At the GGA-PBEsol level, a neutral Ge-on-In antisite in Zr4InGeN2 (P-6m2) (32-atom cell) shows a density of states within about 0.4 eV of the Fermi energy of 0.438 states/eV per atom.
Experiment gives undoped MgTe (β, wurtzite, P63mc) a band gap of 3.49 eV (direct). At the vdW-DF-cx level, Ge substituting for Te in wurtzite MgTe (P63mc) (1 in 18) shows a calculated width of the largest electronic gap close to EF of 1.344 eV and a calculated HOMO-LUMO energy gap ΔEHL of 0.000 eV.
According to r²SCAN, the (010) surface of RuPSe (P21/c) (11.8 Å film) has an average nearest-neighbor distance ⟨dNN⟩ of 2.340 Å, a slab thickness between the outermost nuclei of 10.51 Å and a min. internuclear distance of 2.269 Å.
According to MGGAC, the (001) surface plane of monoclinic In2Al (C2/c, no. 15) (8.9 Å film) has a work function Φ of 4.08 eV.
According to SCAN+rVV10, trigonal Li3CeBi2 (P-3m1, no. 164) has a net spin moment of 0.17 μB per atom.
At the r²SCAN level, tetragonal ordered CoGa0.2Al0.8 (P4/mmm, no. 123) shows an elastic stiffness c33 of 332.8 GPa, an elastic stiffness c44 of 155.4 GPa, a Poisson's ratio (Hill) of 0.233, an isotropic aggregate VP of 7.329 km/s, an aggregate shear-wave velocity VS of 4.324 km/s and an elastic Debye temperature θD of 635.6 K.
According to rVV10, monoclinic CrPd2O6 (C2/m, no. 12) (remark: without LO-TO splitting) has a maximum zone-center phonon frequency (no LO-TO splitting) of 568 cm-1.
According to MS-B86bl, a (010) slab of Cs2Se (about 10 Å thick) has an IP of 2.22 eV.
At the GGA-PBEsol level, Zn_Sn (site 3 of 3) in trigonal Au5InSn6 (P-3m1, no. 164) (1 in 18) shows a substitutional energy of 0.27 eV.
According to MEAM (force field), rhombohedral MnFeNi2 (R3m, no. 160) has a Voigt–Reuss–Hill shear modulus of 61.35 GPa, a Hill-averaged Young's modulus of 164.1 GPa, an elastic stiffness c11 of 278.8 GPa, an elastic stiffness c12 of 126.8 GPa, an elastic stiffness c13 of 106.7 GPa and an elastic stiffness c33 of 273.8 GPa.
At the r2SCAN+rVV10 level, tetragonal MnFe2ZnN (P4/mmm, no. 123) shows a mean atomic volume of 11.3 Å³/atom.
According to r²SCAN, Mg3ZrCu4 (R-3m) has a unit-cell edge length a of 4.454 Å and a c-axis length of 22.00 Å.